Simulation summary

OH-terminated amorphous HfO₂ (6.7 OH nm⁻²), reaction Hf(NMe2)4 → HfC8H24N4(H)* (in which the surface's O-H bond parts, with what it took from the surface in brackets; Hf(NMe2)4 = tetrakis(dimethylamido)hafnium) at a full inhibitor layer of 1-octanethiol (bound by OctSH + OH* → C8H17S* + H2O; 4.2 per nm²), less one molecule per cell,, 1.19 nm² cell / HSE06-D3(BJ)//r2SCAN+rVV10 (remark: not checked against measurements; from a constrained structure, not a true saddle; one patch of a glass that a learned potential made; the top may be a constrained point on the way into the layer) / transition-state energy relative to the separated reactants: -0.12 eV / ΔE‡ (from the adsorbed state): 0.64 eV
clean TiN(100), reaction AlH3(NMe3) → AlH3* + NMe3* (AlH3(NMe3) = trihydrido(trimethylamine)aluminium) at a full inhibitor layer of aniline (bound by aniline → C6H6N* + ½ H2; 4.5 per nm²), 1.78 nm² cell, gas at 10 Pa / transition-state theory on rev-vdW-DF2//r2SCAN+rVV10 (remark: not checked against measurements; a by-product's leaving isn't counted; a higher saddle may lie on the way; from a constrained structure, not a true saddle; its electronic state is in doubt; other bonds change too; the inhibitors move aside, over an unknown barrier; the product can fall back, so it assumes a further step that takes 1 s; with estimated vibrations) / log10 of the net turnover frequency in s⁻¹ at 150 °C, neglecting competing reactions: -28.2 / log10 of the net turnover frequency in s⁻¹ at 250 °C, neglecting competing reactions: -22.8 / log10 of the net turnover frequency in s⁻¹ at 350 °C, neglecting competing reactions: -20.9